MgTiCu4In2 in P4/mmm, neutral In vacancy (site 1 of 2), 32-atom cell by HSE12s → electronic density of states near the Fermi level (within about 0.4 eV) 0.314 states/eV per atom